Computed values

Task: estimate the MACE-MPA-0 (machine-learned potential) result for BaMgPt2Ga2 (C2/m, no. 12).
Answer: volume per atom 22.0 Å³/atom

Q: What does r2SCAN give for CaZn2AlSi (Imm2, no. 44)?
A: The lattice parameter a is 4.039 Å, the lattice constant b is 4.137 Å, the unit-cell edge length c is 10.91 Å, the density is 4.114 g/cm³, the average nearest-neighbor distance is 2.603 Å and the minimum interatomic distance is 2.406 Å.

Task: estimate the TPSS result for BaSrSnO4 (Cmcm, no. 63) (remark: doubtful: it includes the strain energy of another functional's geometry).
Answer: mixing enthalpy with respect to I4/mmm Ba2SnO4 and I4/mmm Sr2SnO4 11.27 meV atom⁻¹

Q: What does PBEsol give for the SrAuBi2(100) surface (P4/nmm, no. 129) (d_slab = 9.5 Å)?
A: The WF is 3.48 eV.

Q: What does r2SCAN give for a Cu dopant on a Ge site (Cu_Ge) in thortveitite-type Sc2Ge2O7 (16.7% Cu-doped)?
A: The total spin moment per cell is 1 Bohr magnetons and the largest atomic spin magnetic moment is 0.385 Bohr magnetons.

Q: What does r2SCAN give for neutral O at an interstitial site (O_i) in BaNi4Au8 (I4/mmm, no. 139) (supercell of 26 atoms)?
A: The largest displacement of a host atom is 0.281 Å.

Q: What does rev-vdW-DF2 give for a neutral Al vacancy in Y3IrAl3SnGe (P3) (27-atom cell, from the pure elements) (remark: doubtful: it includes the strain energy of another functional's geometry)?
A: The E_f is 1.93 eV.

Q: What does PET-OMAD-S (machine-learned potential) give for Mg substituting for Ca in CaRh2 (Fd-3m) (1 in 8)?
A: The substitution energy E_sub is 0.56 eV.

Task: estimate the HSE12s result for the (11-20) surface of NaLi4NBr2 (R-3m) (3.8 Å film).
Answer: calculated VBM–CBM gap 2.10 eV

Task: estimate the MACE-MPA-0 (machine-learned potential) result for neutral B at an interstitial site (B_i) in CaCu6As2 (P4/mmm, no. 123) (36-site supercell, all Δμ = 0 relative to the elemental phases).
Answer: E_f 1.74 eV

Task: estimate the HSE12s result for a (100) surface slab of Ti2NbC (about 10 Å thick, orientation given in the ordered crystal's axes, with chromium in place of the outermost titanium) (remark: doubtful).
Answer: WF 4.31 eV

Task: estimate the r2SCAN result for the (10-10) surface of Au7Cu2 (P-62m) (6.7 Å film) (remark: doubtful).
Answer: WF 5.15 eV

Q: What does PBEsol give for a Sn dopant on a Si site (Sn_Si) in Ge11Si (C2, no. 5) (1 out of 4)?
A: The substitution energy E_sub is 0.19 eV.

Task: estimate the MACE-MPA-0 (machine-learned potential) result for V substituting for Hf in Hf2Zr3CrN6 (P-3m1) (1 in 6).
Answer: substitution energy E_sub 1.70 eV

Task: estimate the r2SCAN result for a Ge dopant on a Ga site (Ge_Ga) (site 1 of 3) in Ca2Pt3InGa4 (C222, no. 21) (1 out of 12).
Answer: substitution energy E_sub 0.34 eV

Q: What does PET-OMAD-S (machine-learned potential) give for Ir6Rh6Ti3Al (Fmm2, no. 42)?
A: The polycrystalline transverse sound velocity is 3.163 km s⁻¹ and the elastic Debye temperature θ_D is 436.6 K.

Q: What does r2SCAN give for Hg3SeTe2 (Cm, no. 8)?
A: The lattice parameter a is 7.890 Å, the lattice constant b is 13.70 Å, the unit-cell edge length c is 4.564 Å, the density is 7.725 g/cm³, the average nearest-neighbor distance is 2.741 Å and the mean Se–neighbor distance (4 nearest neighbors) is 2.705 Å.

Task: estimate the MACE-MPA-0 (machine-learned potential) result for a neutral Al vacancy (12-fold site) in NbCoAl5 (P4/mmm) (28-atom cell, from the pure elements).
Answer: E_f 1.65 eV

Task: estimate the HSE06 result for KBaHgBi (F-43m).
Answer: hole eff. mass (directional harmonic avg.) 0.388 mₑ

Q: What does rMS-RPBEl give for the (100) surface of CaCoNiSi2 (I-4m2) (7.7 Å film) (remark: doubtful: the cells may differ in a second way, such as a distortion that only some of them made, so their differences needn't come from the stated change)?
A: The density of states within about 0.2 eV of the Fermi energy is 0.631 states/eV per atom.

Q: What does r²SCAN+D3(BJ)-ATM give for the (11-20) surface of K4BeP2 (R-3m) (11.0 Å film)?
A: The electron affinity (EA) is 1.69 eV.

Task: estimate the WC result for Na5AgAs2 (C2/m, no. 12).
Answer: calculated VBM–CBM gap 0.32 eV

Q: What does HSE06 give for the La3Rh2NiSn3(10-10) surface (P-62m, no. 189) (d_slab = 6.5 Å)?
A: The WF is 2.30 eV.

Task: estimate the r²SCAN+rVV10 result for a neutral missing Si atom (V_Si) (site 3 of 3) in ordered CoNiSi1.5Ge2.5 (Cm, no. 8) (supercell of 36 atoms).
Answer: density of states within about 0.4 eV of the Fermi energy 0.318 states/eV per atom

Q: What does RS-DDH give for ordered Mg0.25Cd0.5Zn0.25S (I-4, no. 82)?
A: The calculated widest band gap in the vicinity of the Fermi level is 3.096 eV and the calculated HOMO-LUMO gap is 3.096 eV.

Task: estimate the PBEsol result for ScZrRuCo (F-43m).
Answer: E_form -0.50 eV per atom

Q: What does PBEsol give for a Sb dopant on a Ni site (Sb_Ni) (6-fold site) in Ni2Mo3O8 (P63mc, no. 186) (1 out of 4)?
A: The total spin moment per cell is 5 Bohr magnetons.

Task: estimate the PBEsol result for the Co2Ge3O8(100) surface (C2/m, no. 12) (d_slab = 4.8 Å).
Answer: calculated VBM–CBM gap 0.00 eV

Task: estimate the r2SCAN result for a P dopant on a C site (P_C) (site 3 of 3) in Ti3VAl2C2 (P-3m1, no. 164) (8.33% P-doped).
Answer: lattice parameter a 3.031 Å, unit-cell edge length c 27.19 Å, avg. dopant–NN distance (6 neighbors) 2.271 Å and lattice volume change on a per-atom basis 1.780 %

Task: estimate the r2SCAN result for the Ta2Rh2In(001) surface (I4/mmm, no. 139) (d_slab = 8.4 Å).
Answer: specific surface energy 3.83 J m⁻²

Task: estimate the AM05 result for a Pb dopant on a P site (Pb_P) in skutterudite IrP3 (Im-3, no. 204) (1 out of 24).
Answer: calculated HOMO-LUMO gap 0.000 eV

Q: What does GAM give for an Al dopant on a Ni site (Al_Ni) in MoRu2Ni (P4/mmm, no. 123) (1 out of 8)?
A: The density of states within about 0.4 eV of the Fermi energy is 0.936 states/eV per atom.